Simulation summary

amorphous SiO2 presenting 1.4 free OH per nm², top Si atom (originally bonded to 4 O) carrying 2 SCH3 (the surface has 2 H on its O atoms), lateral cell area of 1.45 nm² by r²SCAN+rVV10 (remark: a state may be metastable; another Si also takes a fifth neighbour, which the equation doesn't show; one patch of a glass that a learned potential made; the site is in a strained three-membered ring; the surface is metastable, as it has a lower form) => Bader charge of the Si atom 3.08 e, total Bader charge of the ligands -1.36 e, outward displacement of the Si atom 1.00 Å, length of the Si atom's shortest bond to the surface 1.63 Å, number of the Si atom's remaining bonds to the surface 1